Simulation summary

| Formula | Symmetry | System | experiment | Method | Remark | Result |
|---|---|---|---|---|---|---|
| ZrAg5Sn2 | Pmm2 | Bi substituting for Sn (site 1 of 2), 1 in 8 | - | PET-OMAD-S (machine-learned potential) | doubtful: it relaxed to a cell whose proportions differ from the given one's by over 8% | substitution energy E_sub 0.6 eV |
| GeSi2N4 | Pm | O substituting for N (site 4 of 8), 1 in 16 | - | rVV10 | doubtful: it includes the strain energy of another functional's geometry | substitution energy E_sub 0.5 eV |
| MoPt | - | (001) film, about 10 Å thick ({10-10} on the underlying hexagonal axes), with Ag for the outermost Pt | - | LDA | - | mean nearest-neighbour distance 2.686 angstrom; distance from a substituent to the closest unsubstituted atom of the slab 2.792 angstrom |
| monoclinic tungsten molybdenum silicide W2MoSi6 (100) surface | No. 12 | 11.8 Å film | - | PBE | - | work function Φ 4.8 eV |
| Sn2S3Se | P21/m | - | - | PBEsol+D3(BJ) | - | calculated band gap E_g 0.7 eV |
| rhombohedral As3Ga4Sb | No. 160 | V_As^{×} center (site 1 of 3), 32-atom cell, from the pure elements | - | PBE | - | defect formation enthalpy ΔH_f 2.3 eV |
| BrCl3N4Zr4 | - | Br_Cl^{×} center (site 2 of 2) in a sheet, 36-atom cell | - | PBEsol | doubtful | conduction band minimum below the vacuum level 4.7 eV |
| orthorhombic tantalum niobium boride TaNbB2 (010) surface | No. 38 | 8.2 Å film | - | LDA | - | work function Φ 4.4 eV |
| hexagonal tungsten molybdenum selenide WMoSe4 | No. 187 | Re_Mo center, 1 in 4 | - | HSE06 | doubtful | total spin moment per cell 0.965 μ_B |
| tetragonal rubidium lithium sulfide RbLiS (100) surface | No. 129 | 6.5 Å film | - | PBEsol | - | surface formation energy 0.4 J/m^2 |
| SnMoS4 | P21/m | - | - | PBE+D3(BJ) | - | D(E) averaged from about 0.4 eV below to about 0.4 eV above E_F 0.253 states/eV per atom |
| orthorhombic Cu2O8SSe | No. 38 | - | - | LDA | doubtful: it includes the strain energy of another functional's geometry | E_form -0.9 eV per atom |
| V2Si3C5 | P3m1 | Ga substituting for Si (site 2 of 3), 1 in 12 | - | PBE | - | D(E) averaged from about 0.4 eV below to about 0.4 eV above E_F 0.389 states/eV per atom |
| trigonal Hf2S5SeZr | No. 156 | Sb_Se center, 1 in 4 | - | PBE+D3(BJ) | - | substitution energy E_sub 2.4 eV |
| trigonal S | No. 152 | - | S (Fddd): band gap 2.65 eV (298 K) | PBE0 | - | calculated band gap E_g 3.5 eV |
| Ga2AlInAs2Bi2 | Pm | - | - | PET-MAD-S 1.6 (machine-learned potential) | - | volume 29 Å³/atom |